Calculated properties

1. Rh4As4Te3Se in R3: GGA-PBEsol average volume per atom 18.9 Å³ per atom
2. FrInO2 in I-42d: r²SCAN average volume per atom 21.9 Å³ per atom
3. Ba2Au6SiGe in P4mm: PET-MAD-S 1.6 (machine-learned potential) average volume per atom 23.3 Å³ per atom
4. Ge3C in Imm2: GFN1-xTB (tight binding) average volume per atom 18.2 Å³ per atom